- hydroxylated α-cristobalite SiO2(101) (single silanols, 4.9 OH/nm²), band of the C-C stretch of CH bonded to two C and Hf (mixed with the bend of CH bonded to two C and Hf; the higher in wavenumber of 2 such; 4 modes per cell) at the reacting site before the step O-Hf(C5H5)2Cl* + H2O → O-Hf(C5H5)2(OH)* + HCl (earlier: HfCp2Cl2 binds at O-H and loses Cl as HCl), computational cell 1.6 nm² in area: rev-vdW-DF2 (remark: not checked against measurements) I_IR per cell (E ⊥ surface) 1.1 km/mol
- hydroxylated α-Al2O3(0001) surface with 15.3 bridging OH groups per nm², band of the O-H stretch of hydrogen-bonded OH bonded to two Al (the higher in wavenumber of 2 such; one mode per cell) at the reacting site after the step O-SiMe3* + ZnEt2 → O-ZnEt* + SiMe3Et (earlier: SiMe3(NMe2) binds at O-H and loses NMe2 as HNMe2), computational cell 1.4 nm² in area: r²SCAN+rVV10 (remark: not checked against measurements; the product may have lower forms) I_IR per cell (E ⊥ surface) 1.1 km/mol
- bare Mo(110), band of the rock of CH3 bonded to Pt (the higher in wavenumber of 2 such; one mode per cell) at the reacting site after the step Pt(MeCp)Me3 → Pt(MeCp)Me2* + Me*, 1.1 nm² cell: rev-vdW-DF2 (remark: not checked against measurements; other bonds also changed, which the equation doesn't show; the product may have lower forms) I_IR per cell (E ⊥ surface) 0.2 km/mol
- pristine Al(111) slab, band of the symmetric Ru-C stretch of CH bonded to two C and Ru (one mode per cell) at the reacting site after the step RuCp2 → Ru(C5H5)* + C5H5*, computational cell 1.1 nm² in area: r²SCAN+rVV10 (remark: not checked against measurements; the product may have lower forms) I_IR per cell (E ⊥ surface) 0.0 km/mol
- Si0.5Ge0.5(100) in which the dimer Si carries OH and the dimer Ge carries H, alternating sides along the row, band of the bend of OH bonded to Si (mixed with the Si-O stretch of OH bonded to Si; motion of the slab's own bonds; one mode per cell) at the reacting site before the step O-H* + SiMe3(NMe2) → O-SiMe3* + HNMe2, computational cell 1.2 nm² in area: r²SCAN+rVV10 (remark: not checked against measurements; one random arrangement of the alloy) I_IR per cell (E ⊥ surface) 7.8 km/mol
- otherwise H-saturated Si(110) surface, band of the umbrella of CH3 bonded to Ga (2 modes per cell) at the reacting site after the step Ga(CH3)3(g) → Ga(CH3)2* + CH3* (at two bonded surface atoms (bare Si and bare Si)), computational cell 1.3 nm² in area: GGA-PBEsol (remark: not checked against measurements; the product may have lower forms; rough, from few k-points) integrated IR absorption intensity per cell, summed over both in-plane polarisations 9.0 km/mol
- amorphous InGaZnO4 slab bearing 6.9 OH per square nanometer of surface, band of the symmetric C-H stretch of CH2 bonded to C and Zn (one mode per cell) at the reacting site before the step O-H* + O-ZnEt* → (O)2Zn* + C2H6 (earlier: ZnEt2 binds at O-H and loses Et as C2H6), computational cell 1.2 nm² in area: r²SCAN+rVV10 (remark: not checked against measurements; one small patch, and a learned potential made the glass) I_IR per cell (E ⊥ surface) 11 km/mol
- β-Si3N4(0001) with 6.0 OH and 6.0 NH per nm², band of the bend of OH bonded to Si (3 modes per cell) at the reacting site after the step O-H* + Hf(NMe2)4 → O-Hf(NMe2)3* + HNMe2, 1.5 nm² cell: rev-vdW-DF2 (remark: not checked against measurements; the product may have lower forms) I_IR per cell (E ⊥ surface) 80 km/mol
- bare β-Ga2O3(010), band of the umbrella of CH3 bonded to Si (3 modes per cell) at the reacting site after the step SiMe3(NMe2) → SiMe3* + NMe2*, 1.4 nm² cell: GGA-PBEsol (remark: not checked against measurements; the product may have lower forms) I_IR per cell (E ⊥ surface) 16 km/mol
- hydroxylated monoclinic HfO2(-111) slab carrying 2.3 bridging and 2.3 terminal OH groups per square nanometer, band of the Hf-O stretch of OH bonded to Hf and Zr (one mode per cell) at the reacting site after the step O-H* + ZrCl4 → O-ZrCl3* + HCl, computational cell 1.3 nm² in area: r²SCAN+rVV10 (remark: not checked against measurements; the product may have lower forms; less sure, as it couples to atoms that were held) I_IR per cell (E ⊥ surface) 8.5 km/mol
- pristine Ru(0001) slab, band of the N-H stretch of NH bonded to N and two Ru (one mode per cell) at the reacting site after the step N2H4 → NHNH2* + H* (N2H4 dissociates at a bond to H), computational cell 1.0 nm² in area: r²SCAN+rVV10 (remark: not checked against measurements; the product may have lower forms) I_IR per cell (E ⊥ surface) 1.8 km/mol
- MgO(111) bearing 13.1 bridging OH per nm², band of the Hf-O stretch of O bonded to Hf and three Mg (mixed with the Mg-O stretch of O bonded to Hf and three Mg; skeletal bend at Mg bonded to six O; one mode per cell) at the reacting site after the step O-H* + HfCl4 → O-HfCl3* + HCl, computational cell 0.9 nm² in area: GGA-PBEsol (remark: not checked against measurements; the product may have lower forms) I_IR per cell (E ⊥ surface) 42 km/mol